Q: What does PBEsol give for Sr₂ZrTiN₄ in P4mm, No. 99 (remark: doubtful)?
A: The electron effective mass is 0.27 m_e.

Q: What does r2SCAN give for Mg5HgS2Se2Te2 in P1?
A: The electron effective mass is 0.24 m_e.

Q: What does r2SCAN give for Sr₂RuGaO₆ in Fm3̄m, No. 225 (remark: not the ground state)?
A: The electron effective mass is 1.15 m_e.

Q: What does HSE06 give for Ca3BeN2O in P4/mmm?
A: The electron effective mass is 0.37 m_e.